First-principles data

r2SCAN+rVV10 predicts that a free-standing (111) film of 5 cation layers cut from polar orthorhombic (Pca21) Hf0.5Zr0.5O2 (polar axis c, Hf and Zr in alternate planes, 1×2 cell, with 3 × (F⁻ added on the positive face and O replaced by F on the negative face) per 91 Å² cell) (remark: not checked against measurements; the k-mesh can miss a band edge) has an ionisation potential at the positive polar surface of 7.03 eV, an ionization energy of the negative polar surface of 6.43 eV, a depth of the conduction band minimum below the vacuum level of the positive polar face of 3.02 eV, an electron affinity χ of the negatively poled surface of 2.42 eV and a computed electronic band gap (counting any surface states) of 4.01 eV. one-shot HSE06 on r2SCAN+rVV10 orbitals and geometries predicts that a vacuum-separated ZrO2 (001) slab containing 8 cation planes and constructed from the non-centrosymmetric orthorhombic structure (space group Pca2_1) (polar axis c, with 1 × (F⁻ added on the positive face and O replaced by F on the negative face) per 27 Å² cell) (remark: not checked against measurements; the k-mesh can miss a band edge) has an ionisation potential at the positive polar surface of 7.15 eV, an ionization energy of the negative polar surface of 8.07 eV, a depth of the conduction band minimum below the vacuum level of the positive polar face of 2.23 eV, an electron affinity χ of the negatively poled surface of 3.16 eV and a computed electronic band gap (counting any surface states) of 4.91 eV. HSE06 on r2SCAN+rVV10 geometries gives a vacuum-separated HfO2 (101) slab containing 8 cation planes and constructed from the non-centrosymmetric orthorhombic structure (space group Pca2_1) (polar axis c, with 1 × (O replaced by N on the positive face and H⁺ added on the negative face) per 36 Å² cell) (remark: not checked against measurements; sensitive to the arrangement of H; the k-mesh can miss a band edge) an ionisation potential at the positive polar surface of 7.05 eV, an ionization energy of the negative polar surface of 6.21 eV, a depth of the conduction band minimum below the vacuum level of the positive polar face of 2.27 eV, an electron affinity χ of the negatively poled surface of 1.44 eV and a computed electronic band gap (counting any surface states) of 4.77 eV.